First-principles data

RPBE predicts that a single W adatom at a close-packed step of Cu(100) (remark: the same calculation in r2SCAN+rVV10 missed its lab check on barriers; the adatom is metastable, as it's lower once it enters or rearranges the surface; functionals disagree on its spin) has a hopping barrier on the upper terrace of 0.437 eV, a hopping barrier along the step's foot of 0.405 eV, a barrier for descending the step by a hop, from its upper edge of 1.051 eV, a Ehrlich-Schwoebel barrier by a hop (descent saddle less terrace saddle) of 0.684 eV, a barrier for descending the step by exchange, from its upper edge of 0.292 eV and a Ehrlich-Schwoebel barrier by exchange (descent saddle less terrace saddle) of -0.075 eV.

RPBE predicts that a single Al adatom at an A step (with a square microfacet) of Al(111) (remark: the same calculation in r2SCAN+rVV10 missed its lab check on barriers) has a hopping barrier on the upper terrace of 0.023 eV, a hopping barrier along the step's foot of 0.345 eV, a barrier for descending the step by a hop, from its upper edge of 0.370 eV, a Ehrlich-Schwoebel barrier by a hop (descent saddle less terrace saddle) of 0.298 eV, a barrier for descending the step by exchange, from its upper edge of 0.045 eV and a Ehrlich-Schwoebel barrier by exchange (descent saddle less terrace saddle) of -0.027 eV.

DFT-PBEsol gives a single Ru adatom at a B step (with a triangular microfacet) of Ir(111) (remark: the same calculation in r2SCAN+rVV10 missed its lab check on barriers; functionals disagree on its spin) a hopping barrier on the upper terrace of 0.370 eV, a hopping barrier along the step's foot of 0.767 eV, a barrier for descending the step by a hop, from its upper edge of 0.342 eV, a Ehrlich-Schwoebel barrier by a hop (descent saddle less terrace saddle) of 0.043 eV, a barrier for descending the step by exchange, from its upper edge of 0.401 eV and a Ehrlich-Schwoebel barrier by exchange (descent saddle less terrace saddle) of 0.102 eV.

r2SCAN+rVV10 gives a single W adatom at a close-packed step of Ag(100) (remark: this method missed its lab check on barriers; the adatom is metastable, as it's lower once it enters or rearranges the surface) a hopping barrier on the upper terrace of 0.482 eV, a hopping barrier along the step's foot of 0.409 eV, a barrier for descending the step by a hop, from its upper edge of 0.899 eV, a Ehrlich-Schwoebel barrier by a hop (descent saddle less terrace saddle) of 0.483 eV, a barrier for descending the step by exchange, from its upper edge of 0.339 eV and a Ehrlich-Schwoebel barrier by exchange (descent saddle less terrace saddle) of -0.077 eV.

RPBE predicts that a single Mo adatom at a close-packed step, with Ge in every second site of its edge, of Mo(110) (remark: the same calculation in r2SCAN+rVV10 missed its lab check on barriers; the adatom is metastable, as it's lower once it enters or rearranges the surface; the added element's arrangement is assumed) has a hopping barrier on the upper terrace of 0.570 eV, a hopping barrier along the step's foot of 0.642 eV, a barrier for descending the step by a hop, from its upper edge of 1.663 eV, a Ehrlich-Schwoebel barrier by a hop (descent saddle less terrace saddle) of 1.858 eV, a barrier for descending the step by exchange, from its upper edge of 0.417 eV and a Ehrlich-Schwoebel barrier by exchange (descent saddle less terrace saddle) of 0.613 eV.

r2SCAN+rVV10 gives an Rh self-adatom at a close-packed step on Rh(100) (remark: this method missed its lab check on barriers; the program warned about an electronic state; the slab's magnetism may be an artefact) a hopping barrier on the upper terrace of 0.971 eV, a hopping barrier along the step's foot of 0.764 eV, a barrier for descending the step by a hop, from its upper edge of 1.359 eV, a Ehrlich-Schwoebel barrier by a hop (descent saddle less terrace saddle) of 0.501 eV, a barrier for descending the step by exchange, from its upper edge of 1.030 eV and a Ehrlich-Schwoebel barrier by exchange (descent saddle less terrace saddle) of 0.172 eV.

RPBE gives a single Ru adatom at an A step (with a square microfacet), with Mg in every third site of its edge, of Ru(0001) (remark: the same calculation in r2SCAN+rVV10 missed its lab check on barriers; the adatom is metastable, as it's lower once it enters or rearranges the surface; the added element's arrangement is assumed) a hopping barrier on the upper terrace of 0.849 eV, a hopping barrier along the step's foot of 1.511 eV, a barrier for descending the step by a hop, from its upper edge of 0.840 eV, a Ehrlich-Schwoebel barrier by a hop (descent saddle less terrace saddle) of 0.298 eV, a barrier for descending the step by exchange, from its upper edge of 0.521 eV and a Ehrlich-Schwoebel barrier by exchange (descent saddle less terrace saddle) of -0.021 eV.

RPBE gives a single Cu adatom at a close-packed step of fcc Co(100) (remark: the same calculation in r2SCAN+rVV10 missed its lab check on barriers) a hopping barrier on the upper terrace of 0.385 eV, a hopping barrier along the step's foot of 0.254 eV, a barrier for descending the step by a hop, from its upper edge of 0.603 eV, a Ehrlich-Schwoebel barrier by a hop (descent saddle less terrace saddle) of 0.218 eV, a barrier for descending the step by exchange, from its upper edge of 0.888 eV and a Ehrlich-Schwoebel barrier by exchange (descent saddle less terrace saddle) of 0.502 eV.